Calculated properties

- BiLa3O6 (R-3, #148), phosphorus dopant on an oxygen site (site 2 of 2), 1 out of 24: DD-r²SCANH calculated energy separation between the highest filled and lowest empty states 2.297 eV, net spin magnetic moment per cell 1 μB, maximum local spin moment 0.563 μB
- wurtzite AsGa, palladium dopant on a gallium site, 1 out of 18: PBEsol (remark: doubtful) net spin magnetic moment per cell 0.208 μB, maximum local spin moment 0.043 μB
- AgCdGaTe4Zn (Pm, #6): vdW-DF2 average volume per atom 35.9 Å³ per atom
- La3PtRh2Sn3(10-10) surface (P-62m, #189), 12.9 Å thick film: PBEsol work function Φ 2.77 eV